DFT results

r2SCAN+D4 run on Ca2AlIn3O8 (space group Pm) finished: electron band mass = 0.34 mₑ
MS1 run on rhombohedral ordered PbS0.25Se0.5Te0.25 (space group #160) (remark: doubtful) finished: electron band mass = 0.14 mₑ
PBEsol run on orthorhombic Al3BP3Sb (space group #38) finished: electron band mass = 0.33 mₑ
LDA run on rhombohedral CdSiF6 (space group #148) finished: electron band mass = 0.59 mₑ